Calculated properties

Formula; Symmetry; Case; Theory; Remark; Result
a-SiO2 (1.4 free OH nm⁻²); -; etch step (*O)3Si(OH) + HF(g) → (*O)2SiF(OH) + *OH (HF breaking the Si-O back bond), four-coordinate Si site, Si-O = 1.62/1.64/1.64/1.66 Å in the initial state, 1.64 Å bond dissociates, 1.45 nm² periodic cell; transition-state theory on HSE06-D3(BJ)//r²SCAN+rVV10 with a ωB97M-V cluster correction; "r2SCAN+rVV10 missed its lab check on barriers; a lower adsorbed state, with the proton already passed, may exist; one patch of a glass that a learned potential made; one site of one small amorphous model; the surface is metastable, as it has a lower form"; "log10(k/s⁻¹) for barrier crossing from the adsorbed state at 25 °C -6.9; log10(k/s⁻¹) for barrier crossing from the adsorbed state at 250 °C 1.1; log10(k/s⁻¹) for barrier crossing from the adsorbed state at 600 °C 5.4"
bare tungsten(110); -; "reaction HfI4 → HfI3* + I* at a full inhibitor layer of butylphosphonic acid (bound by BuPO3H2 → PC4H10O3* + ½ H2; 5.4 per nm²), A = 1.48 nm², P = 10 Pa"; transition-state theory on rev-vdW-DF2//r²SCAN+rVV10; "not checked against measurements; from a constrained structure, not a true saddle; the final products' energy is unknown; with estimated vibrations"; "log₁₀ of the net reaction rate per surface site (s⁻¹) at 150 °C, side reactions ignored -95.6; log₁₀ of the net reaction rate per surface site (s⁻¹) at 250 °C, side reactions ignored -77.7; log₁₀ of the net reaction rate per surface site (s⁻¹) at 350 °C, side reactions ignored -65.5"
gas-phase DEA reaction C4H2 + e⁻ → CHCCC + H⁻; -; parent molecule: butadiyne; CCSD(T)//ωB97X-D3(BJ); not checked against measurements; reaction threshold energy from thermochemistry at 0 K 4.98 eV
clean TiN(100); -; reaction CF3C2H4SH → C3H4F3S* + H* (by S-H scission, with the H going to the surface's N), A = 1.16 nm², P = 10 Pa; transition-state theory on optB88-vdW//r²SCAN+rVV10; "r2SCAN+rVV10 missed its lab check on sticking probabilities; with estimated vibrations"; log10 of the rate constant from the adsorbed state in s⁻¹ at 250 °C 12.0
amorphous oxide with a metal composition of In:Ga:Zn = 1:1:2; -; "Zn atom (bonded to 4 O and 1 H; to 4 O without the defect; 1.68 Å from the defect) at interstitial H (charge -1; as H on metal; nearest metals Zn at 1.7 Å, Zn at 1.7 Å, Ga at 2.5 Å, Zn at 3.0 Å and Ga at 3.2 Å)"; DFT (r2SCAN); "such values missed their lab check; a learned potential made the glass; usually not the lowest form at this charge"; "zinc-67 quadrupolar coupling C_Q 23.1 MHz; electric field gradient asymmetry parameter 0.28"
Si; Fd-3m; interstitial O at the 90° Shockley partial, Burgers vector 1/6⟨112⟩, line along ⟨110⟩, glide plane (111), core structure: glide set, with the single-period reconstruction, one defect per 15.4 Å of line; HSE06 on r²SCAN geometries; "the same calculation in r2SCAN missed its lab check; may be wrong, to judge by measurements"; binding energy to the dislocation in charge state 0 (positive = attractive) 0.93 eV
wurtzite Ga0.75Sc0.25N with La on 16.7% of the cation sites; -; stress-free, one quasi-random Ga28Sc12La8N48 cell; r²SCAN+rVV10; not checked against measurements; vL along c at constant D 6.42 km s⁻¹
gaseous CF2BrCF2Br; -; name: 1,2-dibromotetrafluoroethane; B2GP-PLYP-D3(BJ)//ωB97X-D3(BJ); not checked against measurements; "AEA 1.28 eV; VDE of the anion 2.96 eV"
clean RuAl(110); -; C atom (bonded to 3 H and O) of intact adsorbed MeOH, adsorbed at a surface density of 1.00 × 10¹⁴ per cm²; RPBE ΔSCF on r²SCAN+rVV10 geometries; its lab check passed, but had no case like this; C 1s core-electron binding energy (CEBE) from EF on a scale anchored to one measured line 286.52 eV
SiH(CH3)3(ads) on CH3-precovered Ir(111) with a CH3 areal density of 7.8 × 10^14 cm⁻²; -; lateral cell area: 1.03 nm²; optB88-vdW//rev-vdW-DF2; "the same calculation in rev-vdW-DF2 missed its lab check on clean surfaces; it may split as it lands"; ΔΔE_ads vs. clean surface (positive = weaker binding) 0.11 eV
gas-phase dissociative electron attachment e⁻ + CH2Ph → C7H6⁻ (SMILES [CH]c1ccccc1) + H; -; parent molecule: benzyl radical; CCSD(T)//ωB97X-D3(BJ); not checked against measurements; reaction threshold energy from thermochemistry at 0 K 3.52 eV
bixbyite In2O3; -; arsenic interstitial defect (As_i), q = +3, defect density 1×10²⁰ cm⁻³, RTA at 300 K, without phonon-carrier scattering; HSE06 (partly with r²SCAN force constants) + T-matrix and Boltzmann transport; "the same calculation in r2SCAN missed its lab check on dopants that give free carriers; the defect's scattering is probably a little low; rough, as an atom is too loosely held to be harmonic"; "phonon frequency at 50% cumulative lattice thermal conductivity 1.8 THz; phonon mean free path at 50% cumulative thermal conductivity 23 nm"
AlN(0001) with NH2 (θ = 3/4) and NH3 (θ = 1/4) coadsorbed on separate top-layer Al atoms; -; "C atom (in CHF2; bonded to H and 2 F, and to N of the surface) of reacted CF2 (turned into CHF2 (with H from the slab, on N)), adsorbed at a surface density of 1.00 × 10¹⁴ per cm²"; r²SCAN ΔSCF on r²SCAN+rVV10 geometries; "not checked against measurements; the slab has an unscreened polarization field; other products may be lower"; "ΔBE(C 1s) vs. gas-phase CF2 (reference C bonded to 2 F) -4.44 eV; initial-state part of BE(C 1s) − BE(1s of C bonded to 2 F in CF2 gas) -1.65 eV; C 1s final-state shift (screening part only) vs. C bonded to 2 F in CF2(g) -2.79 eV"
gallium-doped wurtzite Al0.67Sc0.33N (8.33% of cation sites); -; (0001)-oriented film at +3% biaxial strain, single Al28Sc16Ga4N48 special quasirandom structure; DFT (r2SCAN); not checked against measurements; "static dielectric tensor component ε11 = ε22 at constant strain (3 ∥ c) 10.17; εzz (static, z ∥ c) at constant strain 16.32"
Sc-substituted polar orthorhombic ZrO2 with Sc on 6.25% of cation sites and 1.56% of the O sites vacant to compensate it; -; εxx = εyy = +2% referred to the polar phase's (001) plane, this phase's own lowest-energy orientation, one SQS realization, Zr30Sc2O63; DFT-PBEsol; not checked against measurements; relative energy (polar Pca2_1 film = 0) -12.6 meV per formula unit
gaseous OsO3F; -; name: fluorotrioxoosmium; ωB97M-V without VV10//ωB97X-D3(BJ); not checked against measurements; mean static electronic polarisability 7.01 Å³
removal of one fluorine atom from an isolated MoF3Cl molecule to leave MoF2Cl; -; -; PBE0-D3(BJ)//ωB97X-D3(BJ); not checked against measurements; bond dissociation energy at 0 K 4.50 eV
gaseous Ir(MeCp)(cod)⁺; -; doublet, cation of: (1,5-cyclooctadiene)(methylcyclopentadienyl)iridium; ωB97X-D3(BJ); -; "q_Hirshfeld(Ir) 0.28 e; q_Hirshfeld(MeCp) 0.37 e; Hirshfeld charge on the 1,5-cyclooctadiene ligand 0.35 e; Hirshfeld atomic spin population of iridium 0.50; Hirshfeld spin on the C₅H₄Me ligand 0.26; Hirshfeld spin population on the 1,5-cyclooctadiene ligand 0.25"
fluorine incorporated in place of oxygen in an amorphous In-Ga-O network (In-to-Ga ratio of 1 to 2); -; in place of an O atom that had three Ga nearest neighbors at 1.88, 1.91 and 1.95 Å; HSE06 (relaxed in HSE06); "a learned potential made the glass; not checked against measurements; one site in one model"; "reaction energy for filling the oxygen vacancy with ½F2 (charge state 0 → +1, Fermi level at the CBM, negative if favorable) -4.59 eV; reaction energy for filling the oxygen vacancy with ½F2 (charge state +2 → +1, Fermi level at the CBM, negative if favorable) -4.81 eV"
gas-phase reaction RuCpCl(CO)2 → RuCl(CO)2 + Cp; -; -; a collision-limit estimate on CCSD(T)//PBE0-D3(BJ); not checked against measurements; "log10 k∞ (s⁻¹), upper bound, 200 °C -18.8; log10 k∞ (s⁻¹), upper bound, 300 °C -11.9; log10 k∞ (s⁻¹), upper bound, 400 °C -7.0"
a free-standing (110) film of 2 cation layers cut from tetragonal (P42/nmc) ZrO2; -; indexed on a 3.6 × 3.6 × 5.2 Å cell, in-plane lattice relaxed, with areas as cut, bare, held to its symmetry; HSE06 on r²SCAN+rVV10 geometries; not checked against measurements; ΔE_bulk of the parent phase relative to the m-phase (P21/c) 95.3 meV per cation
gaseous nPrNH2; -; name: propylamine; ωB97X-D3(BJ); -; "Hirshfeld charge of the CH3 group 0.01 e; minimum Hirshfeld group charge q(CH2) -0.01 e; maximum Hirshfeld partial charge among the CH2 groups 0.05 e; Hirshfeld charge of the NH2 group -0.05 e"
YF3(010); -; reaction Y(CH3)2* + F* + CH4(g) → Y(CH3)3* + HF(g) at a top Y atom (originally bonded to 8 F), 1.66 nm² cell; HSE06-D3(BJ)//r²SCAN+rVV10; not checked against measurements; ligand-uptake reaction energy 3.65 eV
amorphous In-Ga-Zn oxide (In:Ga:Zn = 3:1:1); -; "O atom (bonded to 1 In, 1 Ga and 1 Zn; 3.24 Å from the defect) at an O vacancy holding one H (charge -1; as H on metal; the missing O was bonded to 2 In and 1 Zn; nearest metals Ga at 1.1 Å, Zn at 1.8 Å, Zn at 2.0 Å, In at 3.3 Å and Zn at 3.4 Å)"; DFT (r2SCAN); "such values missed their lab check; a learned potential made the glass; it may ionize in a larger cell; metals trap two of the electrons, and in HSE06 such forms are almost never as stable as charge +1"; "electric quadrupole coupling constant C_Q of the O-17 nucleus 4.84 MHz; electric field gradient asymmetry parameter 0.52"
clean Si(001)-2×1, with its top layer of Ge; -; reaction As (adatom) + Ge (top layer) → As (top layer) + Ge (adatom) (an adatom's exchange into the top layer), 2.36 nm² cell; transition-state theory on HSE06-D3(BJ)//r²SCAN+rVV10; not checked against measurements; "log10 of k in 1/s for the activated step at a temperature of 400 °C 7.6; log10 of k in 1/s for the activated step at a temperature of 600 °C 8.8; log10 of k in 1/s for the activated step at a temperature of 800 °C 9.5; log10 of k in 1/s for the activated step at a temperature of 1000 °C 10.1"
4H-SiC; -; boron substitutional on carbon (BC), at the k site of C, total magnetic moment 2 μ_B for q = +1 and 1 μ_B for q = 0; hybrid DFT (HSE06); such values missed their lab check; "reorganisation energy λ for q = +1, starting at the q = 0 equilibrium geometry 0.28 eV; Huang–Rhys factor for lattice relaxation after the charge-state change 0 → +1, evaluated in charge state +1 4.3; effective phonon energy ħΩ in charge state +1, along the +1/0 configuration coordinate 55 meV; reorganisation energy λ for q = 0, starting at the q = +1 equilibrium geometry 0.37 eV; Huang–Rhys factor for lattice relaxation after the charge-state change +1 → 0, evaluated in charge state 0 5.0; effective phonon energy ħΩ in charge state 0, along the +1/0 configuration coordinate 65 meV"
additional F atom in a-Ti35Al15N50; -; averaged over cells; r²SCAN on a learned potential's geometries; a learned potential made the glass; mean hop length along the easiest endless path 1.5 Å
NiAl(110) with 1.1 fluorine atoms per square nanometre on the terrace; -; etch step *NiF + *F → NiF2(g) (the Ni is an adatom, and takes F from the terrace), A = 0.92 nm² per surface cell; rev-vdW-DF2//r²SCAN+rVV10; "not checked against measurements; the open-shell product is less sure"; "product desorption energy 3.47 eV; E_des (from the most stable adsorbed form found) 3.71 eV"
low-density amorphous InGaZnO4 (5.24 g/cm³); -; "Zn atom (bonded to 4 O; 2.61 Å from the defect) at interstitial H (charge -1; as H on metal; nearest metals Zn at 1.6 Å, Zn at 2.6 Å, Ga at 2.7 Å, Zn at 3.1 Å and In at 3.1 Å)"; HSE06 on r²SCAN geometries; "such values missed their lab check; a learned potential made the glass; usually not the lowest form at this charge; the sign means little, as η is near 1"; zinc-67 quadrupolar coupling C_Q 17.7 MHz
scission of SiHCH3* into SiCH3* and H* on the (011) face of PtSi terminated by Si (axes b < a < c); -; -; r²SCAN+rVV10//rev-vdW-DF2; not checked against measurements; energy change of the surface reaction, each species adsorbed on its own -0.51 eV
the reaction RuH2(PF3)3* → RuH2(PF3)2* + PF3* on Ru/Si-terminated CsCl-type RuSi(110); -; -; harmonic transition-state theory on RPBE//rev-vdW-DF2; -; "log10 of the forward rate constant in s⁻¹ at 200 °C 2.3; log10 of the forward rate constant in s⁻¹ at 300 °C 4.0; log10 of the forward rate constant in s⁻¹ at 400 °C 5.2; log10 of the reverse rate constant in s⁻¹ at 300 °C, per site at unit coverages -0.4"
amorphous oxide with a metal composition of In:Ga:Zn = 1:3:2; -; "O atom (neighbours Ga at 1.92 Å (which has 4 O), Ga at 1.93 Å (4 O), In at 2.14 Å (5 O); 2.51 Å from the defect) at an O vacancy (charge +2; the missing O was bonded to 1 In and 3 Ga; nearest metals Ga at 2.2 Å, In at 2.3 Å, Ga at 2.5 Å, Ga at 2.6 Å and Ga at 3.0 Å)"; LAK ΔSCF on r²SCAN geometries; "not checked against measurements; a learned potential made the glass; without the cell's charged background, about 0.2 eV higher per unit of positive charge"; EB(O 1s) − ⟨EB(O 1s, defect-free film)⟩ 0.69 eV